Calculated properties

- Gd2MoO5 [Cm]: r2SCAN (remark: the magnetic order is undecided) highest magnetic moment on any atom 6.88 Bohr magnetons, spontaneous magnetization 0.04 T, E(lowest non-FM order) − E(FM) -4 meV per magnetic atom
- Ni2 Pd5 Te1 [C2/m, monoclinic]: r2SCAN (remark: the magnetic order is undecided) highest magnetic moment on any atom 0.91 Bohr magnetons, spontaneous magnetization 0.00 T, absolute spin polarisation at the Fermi level 0.00 %, E(lowest non-FM order) − E(FM) 0.0 meV per magnetic atom
- Co2Ni6Cu2H5 [P-3m1]: PBEsol (remark: the magnetic order is undecided) highest magnetic moment on any atom 1.70 Bohr magnetons, spontaneous magnetization 0.00 T, absolute spin polarisation at the Fermi level 0.00 %, E(lowest non-FM order) − E(FM) -3 meV per magnetic atom
- Fe2VO5 [C2/c]: r2SCAN+U highest magnetic moment on any atom 3.96 Bohr magnetons, spontaneous magnetization 0.00 T, E(lowest non-FM order) − E(FM) -71.3 meV per magnetic atom
- Al2 O5 Ru1 [P-3m1, trigonal]: r2SCAN (remark: the magnetic order is undecided) highest magnetic moment on any atom 1.22 Bohr magnetons, spontaneous magnetization 0.00 T, absolute spin polarisation at the Fermi level 0.00 %, E(lowest non-FM order) − E(FM) 0.0 meV per magnetic atom
- V2CoRu3GeAs [Pmm2]: PBEsol highest magnetic moment on any atom 1.29 Bohr magnetons, spontaneous magnetization 0.45 T, absolute spin polarisation at the Fermi level 87 %, E(lowest non-FM order) − E(FM) 13 meV per magnetic atom
- CaFe2O4-type BaGd2O4: r2SCAN highest magnetic moment on any atom 6.85 Bohr magnetons, spontaneous magnetization 0.00 T, E(lowest non-FM order) − E(FM) -3 meV per magnetic atom
- Nb2 S5 [Cm, monoclinic]: r2SCAN+rVV10 highest magnetic moment on any atom 0.41 Bohr magnetons, spontaneous magnetization 0.00 T, absolute spin polarisation at the Fermi level 0.00 %, E(lowest non-FM order) − E(FM) -12 meV per magnetic atom
- Co3 Mo1 Ni3 [P21/m, monoclinic]: r2SCAN (remark: the magnetic order is undecided) highest magnetic moment on any atom 2.01 Bohr magnetons, spontaneous magnetization 0.78 T, absolute spin polarisation at the Fermi level 26 %, E(lowest non-FM order) − E(FM) 0.0 meV per magnetic atom
- Cr2 In2 O7 [Cc, monoclinic]: r2SCAN highest magnetic moment on any atom 1.69 Bohr magnetons, spontaneous magnetization 0.39 T, E(lowest non-FM order) − E(FM) 13 meV per magnetic atom
- La2 O7 Tc2 [Fd-3m, cubic]: r2SCAN highest magnetic moment on any atom 1.70 Bohr magnetons, spontaneous magnetization 0.00 T, E(lowest non-FM order) − E(FM) -71 meV per magnetic atom
- Fe7Co10SnGe2 [I4/mmm]: r2SCAN highest magnetic moment on any atom 3.16 Bohr magnetons, spontaneous magnetization 1.83 T, absolute spin polarisation at the Fermi level 22 %, E(lowest non-FM order) − E(FM) 71 meV per magnetic atom
- F4 In1 Ti1 [Pna21, orthorhombic]: r2SCAN+U highest magnetic moment on any atom 0.70 Bohr magnetons, spontaneous magnetization 0.00 T, E(lowest non-FM order) − E(FM) -1 meV per magnetic atom
- MnSi2Bi [P2/m]: r2SCAN+rVV10 highest magnetic moment on any atom 2.06 Bohr magnetons, spontaneous magnetization 0.00 T, absolute spin polarisation at the Fermi level 0.00 %, E(lowest non-FM order) − E(FM) -21 meV per magnetic atom
- Ge1 Se5 V2 [P21/m, monoclinic]: r2SCAN+rVV10 (remark: the magnetic order is undecided) highest magnetic moment on any atom 1.47 Bohr magnetons, spontaneous magnetization 0.17 T, absolute spin polarisation at the Fermi level 64 %, E(lowest non-FM order) − E(FM) 0.0 meV per magnetic atom
- MnF3 (manganese(III) fluoride) [C2/c, monoclinic]: r2SCAN+U highest magnetic moment on any atom 3.30 Bohr magnetons, spontaneous magnetization 0.92 T, E(lowest non-FM order) − E(FM) 8 meV per magnetic atom; vs experimental value: ordered moment = 4 μB (monoclinic, for Mn, neutron diffraction)
- F6 Ni2 Pd1 [P42/mnm, tetragonal]: HSE06 highest magnetic moment on any atom 1.76 Bohr magnetons, spontaneous magnetization 0.00 T, E(lowest non-FM order) − E(FM) -27 meV per magnetic atom
- Mn1 S2 Sn1 [Pmn21, orthorhombic]: r2SCAN+rVV10 highest magnetic moment on any atom 4.13 Bohr magnetons, spontaneous magnetization 0.00 T, E(lowest non-FM order) − E(FM) -194 meV per magnetic atom
- Al8 Mn4 Y1 [I4/mmm, tetragonal]: r2SCAN highest magnetic moment on any atom 2.74 Bohr magnetons, spontaneous magnetization 0.00 T, absolute spin polarisation at the Fermi level 0.00 %, E(lowest non-FM order) − E(FM) -20 meV per magnetic atom
- Cu3 Sb4 Ti3 [Fdd2, orthorhombic]: r2SCAN+rVV10 highest magnetic moment on any atom 1.03 Bohr magnetons, spontaneous magnetization 0.19 T, absolute spin polarisation at the Fermi level 78 %, E(lowest non-FM order) − E(FM) 27 meV per magnetic atom
- H1 Mn3 Ni1 [P-4m2, tetragonal]: r2SCAN highest magnetic moment on any atom 3.23 Bohr magnetons, spontaneous magnetization 0.00 T, absolute spin polarisation at the Fermi level 0.00 %, E(lowest non-FM order) − E(FM) -164 meV per magnetic atom
- Ga1 Mo1 O2 [P21/m, monoclinic]: r2SCAN highest magnetic moment on any atom 1.60 Bohr magnetons, spontaneous magnetization 0.00 T, absolute spin polarisation at the Fermi level 0.00 %, E(lowest non-FM order) − E(FM) -174 meV per magnetic atom
- Ga1 Ir2 Mn5 [P-4m2, tetragonal]: r2SCAN highest magnetic moment on any atom 3.83 Bohr magnetons, spontaneous magnetization 0.44 T, absolute spin polarisation at the Fermi level 38 %, E(lowest non-FM order) − E(FM) -223 meV per magnetic atom
- Ca1 O2 V1 [R-3m, rhombohedral]: r2SCAN highest magnetic moment on any atom 2.12 Bohr magnetons, spontaneous magnetization 0.00 T, E(lowest non-FM order) − E(FM) -176 meV per magnetic atom
- Ru3 Sr5 [Pmmm, orthorhombic]: r2SCAN highest magnetic moment on any atom 0.10 Bohr magnetons, spontaneous magnetization 0.00 T, absolute spin polarisation at the Fermi level 0.00 %
- Fe2 Ir1 Ni2 [C2/m, monoclinic]: r2SCAN highest magnetic moment on any atom 3.18 Bohr magnetons, spontaneous magnetization 0.89 T, absolute spin polarisation at the Fermi level 37 %, E(lowest non-FM order) − E(FM) -35 meV per magnetic atom
- Y3Ni2Al3O12 [R-3]: r2SCAN (remark: the magnetic order is undecided) highest magnetic moment on any atom 1.61 Bohr magnetons, spontaneous magnetization 0.11 T, E(lowest non-FM order) − E(FM) 0.0 meV per magnetic atom
- Cu4 Fe1 In8 Mn3 O20 [Pmm2, orthorhombic]: r2SCAN+U highest magnetic moment on any atom 3.79 Bohr magnetons, spontaneous magnetization 0.00 T, E(lowest non-FM order) − E(FM) -129 meV per magnetic atom
- As2 Li1 Mn1 Na2 [Ibam, orthorhombic]: r2SCAN highest magnetic moment on any atom 3.83 Bohr magnetons, spontaneous magnetization 0.38 T, absolute spin polarisation at the Fermi level 100 %, E(lowest non-FM order) − E(FM) 10 meV per magnetic atom
- NaVO(AsO4) [P21/c]: r2SCAN+U highest magnetic moment on any atom 0.73 Bohr magnetons, spontaneous magnetization 0.00 T, E(lowest non-FM order) − E(FM) -2 meV per magnetic atom
- LiVCo2 [Fm-3m]: r2SCAN highest magnetic moment on any atom 1.20 Bohr magnetons, spontaneous magnetization 0.00 T, absolute spin polarisation at the Fermi level 0.00 %
- K3 Mn2 P3 S1 Ti1 [Cm, monoclinic]: r2SCAN+rVV10 highest magnetic moment on any atom 3.98 Bohr magnetons, spontaneous magnetization 0.00 T, E(lowest non-FM order) − E(FM) -93 meV per magnetic atom